Calculated properties

| Crystal | Space group | Case | Method | Result |
|---|---|---|---|---|
| Pb4Sn4Se2TeS5 | Immm, #71 | - | PET-OMAD-S (machine-learned potential) | GH 24.13 GPa; polycrystalline Young's modulus (Hill) 62.74 GPa; frequency of the highest optical mode at Γ in the computed cell 215.8 1/cm; Poisson's ratio from the Hill-averaged bulk and shear moduli 0.300; longitudinal sound velocity vl (polycrystalline) 3.504 km/s; polycrystalline shear wave velocity 1.874 km/s |
| ε1-Cu3Ge | - | - | r²SCAN+D3(BJ) | calculated electronic band gap 0.0 eV |
| Sb3AsTe3 | C2/m, #12 | neutral antisite Te on the Sb sublattice (Te_Sb) (site 3 of 3), 42-site supercell | HSE06+D3(BJ) | average DOS within approximately ±0.4 eV of the Fermi level 0.190 states/eV per atom |
| rubidium copper chloride RbCuCl3 | I4/mmm, #139 | (100) surface, 6.8 Å slab | GGA-PBEsol | surface energy 0.2 J/m2 |
| BaVF6 | R-3m | (11-20) surface, 11.1 Å film | r²SCAN+rVV10 | largest on-site spin moment 0.826 μ_B |
| cesium thallium vanadium selenide Cs2TlVSe4 | I-42m, #121 | (100) surface, 12.7 Å slab | LDA | CBM depth below vacuum 4.0 eV |
| Au2In intermetallic | I4/mmm, #139 | substitutional Pd impurity at the Au site (Pd_Au), 1 of 18 replaced | optPBE-vdW | substitutional energy -0.4 eV |
| La6Sc3PdIr11Sb9 | C222, #21 | - | HSE | average DOS within approximately ±0.4 eV of the Fermi level 0.421 states/eV per atom |